Simulation summary

WC predicts that the (100) surface plane of Au7CuAl2 (I4/mmm, no. 139) (8.3 Å thick film) (remark: doubtful) has a density of states N(E) averaged over approximately E_F ± 0.2 eV of 0.374 states/eV per atom.